* a-InGaO (In:Ga = 1:5), In atom (neighbours O at 2.05, 2.10, 2.11, 2.16, 2.25 and 2.36 Å; nearest metal Ga at 3.00 Å), defect-free, melt-quenched sample 1: r2SCAN (remark: not checked against measurements; a learned potential made the glass) initial-state In 1s binding energy relative to the average for indium in the defect-free film -0.44 eV
* amorphous In₂O₃, In atom (bonded to 5 O; 3.95 Å from the defect) at an O vacancy holding one H (charge +1; as H on metal; the missing O was bonded to 4 In; nearest metals In at 2.0 Å, In at 2.5 Å, In at 2.6 Å, In at 3.0 Å and In at 3.7 Å): r2SCAN (remark: not checked against measurements; a learned potential made the glass; without the cell's charged background, about 0.2 eV higher per unit of positive charge; with the core hole its sign may differ) initial-state In 1s binding energy relative to the average for indium in the defect-free film 0.13 eV, defect-induced initial-state shift in the In 1s binding energy of the same atom 0.12 eV
* amorphous In-Ga-Zn oxide (In:Ga:Zn = 3:1:2), In atom (bonded to 5 O; 3.93 Å from the defect) at interstitial H (charge -1; as H on metal; nearest metals Zn at 1.7 Å, In at 1.9 Å, Ga at 2.4 Å, Zn at 3.2 Å and In at 3.3 Å): r2SCAN (remark: not checked against measurements; a learned potential made the glass; usually not the lowest form at this charge; without the cell's charged background, about 0.2 eV higher per unit of positive charge; with the core hole its sign may differ) initial-state In 1s binding energy relative to the average for indium in the defect-free film -0.19 eV, defect-induced initial-state shift in the In 1s binding energy of the same atom 0.02 eV
* amorphous InGaZnO₄ quenched at 270 K/ps, In atom (bonded to 4 O and 1 H; to 6 O without the defect; 1.98 Å from the defect) at an O vacancy holding one H (charge -1; as H on metal; the missing O was bonded to 2 In, 1 Ga and 1 Zn; nearest metals Zn at 1.8 Å, In at 1.8 Å, Ga at 1.9 Å, In at 2.7 Å and Ga at 3.3 Å): r2SCAN (remark: not checked against measurements; a learned potential made the glass; it may ionize in a larger cell; metals trap two of the electrons, and in HSE06 such forms are almost never as stable as charge +1; includes a lasting rearrangement of the glass; without the cell's charged background, about 0.2 eV higher per unit of positive charge; with the core hole its sign may differ) initial-state In 1s binding energy relative to the average for indium in the defect-free film 0.33 eV, defect-induced initial-state shift in the In 1s binding energy of the same atom 0.04 eV
* a-InGaO (In:Ga = 1:1), In atom (bonded to 5 O; 2.65 Å from the defect) at an O vacancy holding two H (charge 0; as two H on metals; the missing O was bonded to 1 In and 2 Ga; nearest metals Ga at 1.9 Å, Ga at 2.0 Å, In at 2.2 Å, In at 3.5 Å and Ga at 3.7 Å): r2SCAN (remark: not checked against measurements; a learned potential made the glass; with the core hole its sign may differ) initial-state In 1s binding energy relative to the average for indium in the defect-free film 0.43 eV, defect-induced initial-state shift in the In 1s binding energy of the same atom 0.00 eV
* amorphous In-Ga-Zn oxide (In:Ga:Zn = 4:2:3), In atom (bonded to 4 O; 3.39 Å from the defect) at an O vacancy holding one H (charge +1; as H on metal; the missing O was bonded to 2 In and 2 Zn; nearest metals In at 2.0 Å, Zn at 2.2 Å, In at 2.3 Å, Zn at 2.6 Å and In at 3.4 Å): r2SCAN (remark: not checked against measurements; a learned potential made the glass; without the cell's charged background, about 0.2 eV higher per unit of positive charge; with the core hole its sign may differ) initial-state In 1s binding energy relative to the average for indium in the defect-free film -0.20 eV, defect-induced initial-state shift in the In 1s binding energy of the same atom 0.08 eV
* a-InZnO (In:Zn = 2:1), In atom (neighbours O at 2.12, 2.13, 2.19, 2.31 and 2.59 Å; H at 1.82 Å; nearest metal In at 3.19 Å; 1.82 Å from the defect) at an O vacancy holding two H (charge 0; as two H on metals; the missing O was bonded to 4 In; nearest metals In at 2.1 Å, In at 2.2 Å, In at 2.7 Å, In at 3.0 Å and In at 3.5 Å): r2SCAN (remark: not checked against measurements; a learned potential made the glass; the structure isn't a minimum in HSE06; with the core hole its sign may differ) initial-state In 1s binding energy relative to the average for indium in the defect-free film 0.33 eV, defect-induced initial-state shift in the In 1s binding energy of the same atom 0.28 eV
* amorphous In-Ga-Zn oxide (In:Ga:Zn = 4:1:1), In atom (bonded to 6 O; 3.82 Å from the defect) at interstitial H (charge -1; as H on metal; nearest metals In at 1.8 Å, In at 2.0 Å, In at 2.9 Å, In at 3.0 Å and Ga at 3.0 Å): r2SCAN (remark: not checked against measurements; a learned potential made the glass; usually not the lowest form at this charge; without the cell's charged background, about 0.2 eV higher per unit of positive charge; with the core hole its sign may differ) initial-state In 1s binding energy relative to the average for indium in the defect-free film -0.36 eV, defect-induced initial-state shift in the In 1s binding energy of the same atom -0.17 eV
* a-InGaO (In:Ga = 1:2), In atom (with a share of the trapped electrons; neighbours O at 2.12, 2.17, 2.26 and 2.37 Å; nearest metal In at 2.77 Å; 2.68 Å from the defect) at interstitial H (charge -1; as a hydroxyl; nearest metals Ga at 2.3 Å, Ga at 2.5 Å, In at 2.7 Å, Ga at 2.9 Å and In at 3.1 Å): r2SCAN (remark: not checked against measurements; a learned potential made the glass; metals trap two of the electrons, and in HSE06 such forms are almost never as stable as charge +1; without the cell's charged background, about 0.2 eV higher per unit of positive charge; with the core hole its sign may differ) initial-state In 1s binding energy relative to the average for indium in the defect-free film 0.39 eV, defect-induced initial-state shift in the In 1s binding energy of the same atom 0.45 eV
* non-crystalline In–Ga–Zn oxide with [In]:[Ga]:[Zn] = 2:1:1, In atom (bonded to 4 O; to 6 O without the defect; 2.68 Å from the defect) at an O vacancy (charge +2; the missing O was bonded to 2 In and 1 Ga; nearest metals In at 2.2 Å, Ga at 2.7 Å, Zn at 2.7 Å, In at 2.7 Å and Zn at 3.0 Å): r2SCAN (remark: not checked against measurements; a learned potential made the glass; without the cell's charged background, about 0.2 eV higher per unit of positive charge; with the core hole its sign may differ) initial-state In 1s binding energy relative to the average for indium in the defect-free film 0.48 eV, defect-induced initial-state shift in the In 1s binding energy of the same atom 0.36 eV
* amorphous In-Ga-Zn oxide (In:Ga:Zn = 1:1:2), In atom (bonded to 5 O and 1 H; to 6 O without the defect; 1.99 Å from the defect) at an O vacancy holding one H (charge +1; as H on metal; the missing O was bonded to 2 In and 2 Zn; nearest metals Zn at 1.8 Å, In at 2.1 Å, In at 2.3 Å, Zn at 2.5 Å and In at 3.1 Å): r2SCAN (remark: not checked against measurements; a learned potential made the glass; without the cell's charged background, about 0.2 eV higher per unit of positive charge; with the core hole its sign may differ) initial-state In 1s binding energy relative to the average for indium in the defect-free film 0.35 eV, defect-induced initial-state shift in the In 1s binding energy of the same atom 0.23 eV
* amorphous In-Ga-Zn oxide (In:Ga:Zn = 2:3:1), In atom (bonded to 6 O; 3.47 Å from the defect) at an O vacancy holding one H (charge +1; as H on metal; the missing O was bonded to 2 In, 1 Ga and 1 Zn; nearest metals Ga at 1.8 Å, In at 2.1 Å, Zn at 2.5 Å, In at 2.5 Å and In at 3.6 Å): r2SCAN (remark: not checked against measurements; a learned potential made the glass; without the cell's charged background, about 0.2 eV higher per unit of positive charge; with the core hole its sign may differ) initial-state In 1s binding energy relative to the average for indium in the defect-free film -0.34 eV, defect-induced initial-state shift in the In 1s binding energy of the same atom 0.05 eV